Calculated properties

crystal & case & functional & remark & adsorption energy for molecular (undissociated) adsorption, negative if favorable [eV] \\
\hline
amorphous SiO$_2$ with a methylated surface, used as a model of SiOCH, having 2.8 Si-CH$_3$ and 1.4 OH per square nanometer & MoCl5 adsorbed on a full inhibitor layer of bis(dimethylamino)dimethylsilane (bound by SiMe2(NMe2)2 + H* → SiC4H12N* + C2H7N; 0.7 per nm²), simulation cell cross-section 1.45 nm² & optB88-vdW//r2SCAN+rVV10 & not checked against measurements; one patch of a glass that a learned potential made; the adsorbed precursor is ionized, so this holds only at about one per cell; the slab may have a lower form & -1.03 \\
OH-terminated amorphous HfO$_2$ (6.7 OH nm⁻²) & C6H6 adsorbed, simulation cell cross-section 1.19 nm² & ωB97M-V//r2SCAN+rVV10 & not checked against measurements; one patch of a glass that a learned potential made & -0.77 \\
bare Ru(0001) & MoCl5 adsorbed on a full inhibitor layer of acetylacetone (enol) (bound by Hacac → C5H7O2* + ½ H2; 2.5 per nm²), 1.57 nm² cell & rev-vdW-DF2//r2SCAN+rVV10 & not checked against measurements; it binds more strongly between the inhibitors; the adsorbed precursor is ionized, so this holds only at about one per cell & -1.52 \\
pristine W(110) & HfCl4 adsorbed on a full inhibitor layer of N,N-dimethylaniline (bound by PhNMe2 → C8H10N* + ½ H2; 2.0 per nm²), less one molecule per cell,, simulation cell cross-section 1.48 nm² & optB88-vdW//r2SCAN+rVV10 & not checked against measurements & -3.23 \\
clean Si$_{0.5}$Ge$_{0.5}$(100)-p(2×2) with buckled dimers & methylsilane adsorbed, simulation cell cross-section 1.22 nm² & rev-vdW-DF2//r2SCAN+rVV10 & not checked against measurements; one random arrangement of the alloy & -0.50 \\
OH-terminated amorphous Al$_2$O$_3$ (7.2 OH nm⁻²) & MoOCl4 adsorbed on a full inhibitor layer of acetic acid (bound by AcOH + OH* → C2H3O2* + H2O; 5.4 per nm²), less one molecule per cell,, simulation cell cross-section 1.11 nm² & r2SCAN+rVV10 & not checked against measurements; includes a rearrangement of the surface; one patch of a glass that a learned potential made; the reference layer relaxed to a lower form; the slab has a lower form & -0.90 \\
amorphous Si$_3$N$_4$ surface with 4.3 NH$_2$ nm⁻² and 4.3 NH nm⁻² & (dimethylamino)dimethyl(octyl)silane adsorbed, simulation cell cross-section 2.33 nm² & r2SCAN+rVV10 & not checked against measurements; one patch of a glass that a learned potential made; the slab has a lower form & -1.10 \\
pristine Mo(110) & MoOF4 adsorbed on a full inhibitor layer of acetylacetone (enol) (bound by Hacac → C5H7O2* + ½ H2; 3.3 per nm²), less one molecule per cell,, simulation cell cross-section 1.54 nm² & optB88-vdW//r2SCAN+rVV10 & not checked against measurements; its electronic state is in doubt & -2.79 \\
bare TiN(100) & (cyclopentadienyl)indium adsorbed, 1.16 nm² cell & RPBE//r2SCAN+rVV10 & not checked against measurements; its electronic state is in doubt & 0.30 \\
pristine Cu(111) & RuO4 adsorbed on a full inhibitor layer of trichloro(propyl)silane (bound by Si(nPr)Cl3 → SiC3H7Cl2* + Cl*; 2.0 per nm²), less one molecule per cell,, simulation cell cross-section 1.48 nm² & r2SCAN+rVV10 & not checked against measurements & -3.63 \\